B6C6LaY (space group R3m) / DFT (LDA) (remark: doubtful: it includes the strain energy of another functional's geometry) / energy of mixing from LaB3C3 and YB3C3 in the R3m structure 42.28 meV/atom
BaPPd2Sb (space group Cm) / DFT-PBE / density of states within about 0.4 eV of the Fermi level 0.425 states/eV per atom
AlFe4GeO8 (space group F-43m) / DFT-PBE / density of states within about 0.4 eV of the Fermi level 0.412 states/eV per atom / spin polarisation near the Fermi level -99.33 % / largest spin moment on one atom 3.839 μB
BiSbBr6 (space group R3) / optB88-vdW / formation energy -0.98 eV per atom
MgZn3O4 (space group P3m1), (11-20) surface, 4.9 Å film / DFT-PBEsol / electron affinity 3.97 eV
AsGaILi (space group R3m), (11-20) face, 8.3 Å thick film / MACE-MPA-0 (machine-learned potential) / surface energy 0.31 J/m²
C2Si (space group P3m1) / Tersoff (force field) / volume 9.1 Å³ per atom
Mn2CoO3 (space group Immm) / rigid-ion Morse (force field) / volume 10.5 Å³ per atom
Ti2InN3 (space group P-3m1), (10-10) surface, 8.0 Å film / SevenNet-0 (machine-learned potential) / surface energy 1.16 J/m²
CdGeTe4Tl2 (space group I-42m), Pb on the Tl site, x_Pb = 12.5% / DFT-PBEsol / lattice constant a 8.263 Å / lattice constant c 6.991 Å / mean distance from the doped site to its 10 nearest neighbours 3.475 Å / change in volume per atom -1.482 %
ordered Sn0.5Ge0.5 (space group R-3m), Sb on the Sn site, 1 out of 14 / BLYP / density of states within about 0.4 eV of the Fermi level 0.205 states/eV per atom
ordered MoGe0.5Si1.5 (space group Amm2), (010) face, 9.1 Å thick film / DFT-PBE / density of states within about 0.2 eV of the Fermi level 0.470 states/eV per atom